* HfMnC in P-62m: r²SCAN DOS at the Fermi level (SOC included) 0.34 per eV per atom, SOC-corrected cohesive energy 5.88 eV atom⁻¹
* Y2Pd3PtIn2 in P3m1: r²SCAN DOS at the Fermi level (SOC included) 0.58 per eV per atom
* Hf4NbN4 in I4/m: r²SCAN DOS at the Fermi level (SOC included) 0.31 per eV per atom, SOC-corrected cohesive energy 7.16 eV atom⁻¹
* RuRhPt4 in P4/mmm: r²SCAN DOS at the Fermi level (SOC included) 1.09 per eV per atom, SOC-corrected cohesive energy 5.34 eV atom⁻¹
* Nb4AuC2S in P-6m2: r²SCAN DOS at the Fermi level (SOC included) 0.37 per eV per atom
* LaAu2ZnGa in I-4m2: r²SCAN DOS at the Fermi level (SOC included) 0.61 per eV per atom
* BaMg2AuIn in I4mm: r²SCAN DOS at the Fermi level (SOC included) 0.71 per eV per atom
* HfTa2Al4 in I4/mmm: r²SCAN DOS at the Fermi level (SOC included) 0.21 per eV per atom, SOC-corrected cohesive energy 5.43 eV atom⁻¹
* Sc4TaN5 in Immm: r²SCAN DOS at the Fermi level (SOC included) 0.17 per eV per atom, SOC-corrected cohesive energy 6.77 eV atom⁻¹
* HfVTe4 in C2/m: r²SCAN+rVV10 DOS at the Fermi level (SOC included) 0.41 per eV per atom
* Hf2VPd9 in P4/mmm: r²SCAN DOS at the Fermi level (SOC included) 0.26 per eV per atom
* Sr2MgPt4Sn3 in P-4m2: r²SCAN DOS at the Fermi level (SOC included) 0.50 per eV per atom